Simulation summary

r2SCAN gives LuTlSSe (space group P6̄m2) an atomic volume of 26 Å3/atom.
LDA (VWN) predicts that RuIr2 (space group P-3m1) has a density of electronic states g(E) within roughly 0.2 eV on either side of the Fermi level of 0.909 states/eV per atom and a ⟨vF⟩ of 6.433 10⁵ m/s.
MACE-MPA-0 (machine-learned potential) predicts that ZrNiCuAl (space group F4̄3m) (under biaxial strain of -0.75% in the (001) plane) has an atomic volume of 15 Å3/atom.
WC gives AgSO4 (space group P-1) (-3% biaxial strain in the (010) plane) a density of electronic states g(E) within roughly 0.4 eV on either side of the Fermi level of 0.341 states/eV per atom, a strain energy Es of 4.049 meV per atom and an average in-plane normal stress (+ tensile, − compressive) of -1.599 GPa.
LDA predicts that InAl3N4 (space group P3m1) (on the lattice of GaAl3N4) has a computed minimum direct band gap of 1.743 eV.
N12 gives Ag₂Al (space group P2₁/m) a formation enthalpy of -0.1 eV/atom.
PBEsol gives TaPt₅ (space group C2/m) (under biaxial strain of +1.5% in the (001) plane) a lowest zone-center optical phonon frequency (negative if imaginary) of 97.52 cm^-1.
LDA gives CeSeH (space group P6₃/mmc) a density of electronic states g(E) within roughly 0.2 eV on either side of the Fermi level of 2.318 states/eV per atom, a near-EF spin polarization of 85.87 % and a largest local magnetic moment (spin contribution) of 0.856 μ_B.
PET-OMAD-S (machine-learned potential) gives Sc₂Y (space group I4/mmm) a bulk elastic modulus of 45 GPa.
PBEsol gives CaCu₅ (space group F4̄3m) (lattice parameters set to LaCu₅ values) an intrinsic resistivity at 300 K of 22 μΩ cm.
r²SCAN+rVV10 predicts that CoBi (space group P63/mmc) (on the lattice of CoSb) has a net magnetic moment μ of 0.0 μB per atom.
PBEsol gives Rh2FeAl (space group P4/mmm) a computed electronic band gap of 0.0 eV.